DFT results

RPBE//r²SCAN+rVV10 predicts that an inhibitor layer of bis(dimethylamino)dimethylsilane (bound by SiMe2(NMe2)2 → SiC6H17N2* + ½ H2) on clean Mo(110) surface (1.54 nm² periodic slab model) (remark: r2SCAN+rVV10 missed its lab check on layers' densities and losses; the full layer is bonded otherwise than a lone molecule) has a saturated surface coverage, with filling stopped when sites run out or the energy gain per further molecule is more than 1.5 eV below that of the first of 2.0 molecules per nm².